First-principles data

Within transition-state theory on optB88-vdW//r2SCAN+rVV10, the reaction [C5H14NSi]* + HfCl4 → Cl* + [C5H14NSi]HfCl3* at a full inhibitor layer of (dimethylamino)trimethylsilane (bound by SiMe3(NMe2) → SiC5H14N* + ½ H2; 2.2 per nm²) on Ru(10-10) (clean surface) (supercell area 0.92 nm², p_gas = 10 Pa) (remark: not checked against measurements; from a constrained structure, not a true saddle; its electronic state is in doubt; r2SCAN+rVV10's magnetism here may be an artefact; with estimated vibrations) is found to have a lg(k/s⁻¹) for the reaction starting from the adsorbed state, 250 °C of 8.7.
Within transition-state theory on ωB97M-V//r2SCAN+rVV10, the reaction O-[C6H15Si]* + Ru(EtCp)2 → O-Ru(EtCp)* + [C6H15Si]EtCp (Ru(EtCp)2 = bis(ethylcyclopentadienyl)ruthenium) at a full inhibitor layer of (tert-butyl)(dimethylamino)dimethylsilane (bound by SiMe2(tBu)(NMe2) + H* → SiC6H15* + C2H7N; 2.1 per nm²), less one molecule per cell, on amorphous SiO2 surface bearing 4.1 OH groups per nm² (supercell area 1.45 nm², p_gas = 10 Pa) (remark: not checked against measurements; from a constrained structure, not a true saddle; one patch of a glass that a learned potential made; the slab has a lower form; with estimated vibrations) is found to have a lg(k/s⁻¹) for the reaction starting from the adsorbed state, 250 °C of -39.4.
The reaction N-[C6H12BO2]* + Ru(EtCp)2 → N-Ru(EtCp)* + [C6H12BO2]EtCp (Ru(EtCp)2 = bis(ethylcyclopentadienyl)ruthenium) at a full inhibitor layer of pinacolborane (bound by HBpin + H* → BC6H12O2* + H2; 1.7 per nm²), less one molecule per cell, on amorphous Si3N4 with 4.3 NH2 and 4.3 NH per nm² (1.16 nm² cell, gas at 10 Pa) was studied in transition-state theory on optB88-vdW//r2SCAN+rVV10 (remark: not checked against measurements; from a constrained structure, not a true saddle; its edge-sharing tetrahedra may be unusually reactive; one patch of a glass that a learned potential made; the slab has a lower form; with estimated vibrations), where its lg(k/s⁻¹) for the reaction starting from the adsorbed state, 250 °C equals -44.9.
Within transition-state theory on ωB97M-V//r2SCAN+rVV10, the reaction Ru(EtCp)2 → Ru(EtCp)* + EtCp* (Ru(EtCp)2 = bis(ethylcyclopentadienyl)ruthenium) on (0001)-oriented hexagonal La2O3 with a hydroxyl-terminated surface carrying 10.0 OH sites per nm² (supercell area 1.20 nm², p_gas = 10 Pa) (remark: r2SCAN+rVV10 missed its lab check on sticking probabilities; crowded by its periodic images; the saddle covers only part of the step; the slab has a lower form; the surface has many forms, and lower ones may exist; with estimated vibrations) is found to have a lg(k/s⁻¹) for the reaction starting from the adsorbed state, 250 °C of -16.7.
The reaction [C4H9S]* + InCp → C5H5* + [C4H9S]In (InCp = (cyclopentadienyl)indium) at a full inhibitor layer of butanethiol (bound by BuSH → C4H9S* + ½ H2; 5.9 per nm²), less one molecule per cell, on Mo(110) (clean surface) (supercell area 1.54 nm², p_gas = 10 Pa) was studied in transition-state theory on optB88-vdW//r2SCAN+rVV10 (remark: not checked against measurements; from a constrained structure, not a true saddle; with estimated vibrations), where its lg(k/s⁻¹) for the reaction starting from the adsorbed state, 250 °C equals 6.6.
Within transition-state theory on ωB97M-V//r2SCAN+rVV10, the reaction Hf(NMe2)4 → HfC8H24N4(H)* (in which the surface's O-H bond parts, with what it took from the surface in brackets; Hf(NMe2)4 = tetrakis(dimethylamido)hafnium) at a full inhibitor layer of butanoic acid (bound by nPrCOOH + OH* → C4H7O2* + H2O; 5.0 per nm²), less one molecule per cell, on amorphous HfO2 surface bearing 6.7 OH groups per nm² (supercell area 1.19 nm², p_gas = 10 Pa) (remark: not checked against measurements; one patch of a glass that a learned potential made; with estimated vibrations) is found to have a lg(k/s⁻¹) for the reaction starting from the adsorbed state, 250 °C of -0.3.
The reaction [C6H6O3P]* + Ru(tmm)(CO)3 → [C6H6O3P]Ru(tmm)(CO)2* + CO (Ru(tmm)(CO)3 = tricarbonyl(trimethylenemethane)ruthenium) at a full inhibitor layer of phenylphosphonic acid (bound by PhPO3H2 → PC6H6O3* + ½ H2; 4.5 per nm²), less one molecule per cell, on clean TiN(100) (supercell area 1.78 nm², p_gas = 10 Pa) was studied in transition-state theory on optB88-vdW//r2SCAN+rVV10 (remark: not checked against measurements; a higher saddle may lie on the way; with estimated vibrations), where its lg(k/s⁻¹) for the reaction starting from the adsorbed state, 250 °C equals -15.9.
Within transition-state theory on optB88-vdW//r2SCAN+rVV10, the reaction Ru(tmm)(CO)3 → Ru(tmm)(CO)2* + CO* (Ru(tmm)(CO)3 = tricarbonyl(trimethylenemethane)ruthenium) at a full inhibitor layer of hexanethiol (bound by HexSH → C6H13S* + ½ H2; 6.1 per nm²), less one molecule per cell, on Cu(111) (clean surface) (supercell area 1.48 nm², p_gas = 10 Pa) (remark: not checked against measurements; an unconfirmed saddle; the inhibitors move aside, over an unknown barrier; with estimated vibrations) is found to have a lg(k/s⁻¹) for the reaction starting from the adsorbed state, 250 °C of -17.4.